[r2SCAN+rVV10] CsC₈Te in Pmmm, No. 47 (remark: the magnetic order is undecided): magnetic moment = 0.0 μB per atom
[DFT-r2SCAN] magnesium cadmium indium telluride (Mg₁₃Cd₄In₂Te₁₈) in Pmm2, No. 25: magnetic moment = 0.0 μB per atom